First-principles data

According to r²SCAN+rVV10//rev-vdW-DF2, the elementary step Ta(NH3)F5* → Ta(NH2)F5* + H* on the N-terminated (10-11) surface of ε-phase TaN (remark: the same calculation in rev-vdW-DF2 missed its lab check; the barrier may be far too high, as the path may not begin at the reactant's lowest pose) has an activation barrier from the adsorbed reactant of 1.76 eV.
According to rev-vdW-DF2, AlClI2* → AlClI* + I* on Al/Sc-terminated Al3Sc(111) (remark: this method missed its lab check) has an activation barrier from the adsorbed reactant of 0.07 eV and an energy of the transition state relative to the gas-phase reactant of -2.25 eV.